[DFT-PBE] ordered AlSb₀.₅As₀.₅ (space group P-4m2): frequency of the lowest Γ-point optical mode (negative values denote imaginary frequencies) = 79.22 cm-1